DFT results

[r2SCAN] trigonal sodium peroxide (NaO) [No. 157], F_{O} (site 1 of 2), site fraction 1/18: total spin magnetic moment of the cell = 1 Bohr magnetons